Crystal; Space group; Method; Lowest q = 0 optical phonon frequency ν_opt (minus sign if imaginary) [1/cm]
Hf2ZrSnS8; C2/m; rVV10; 41.98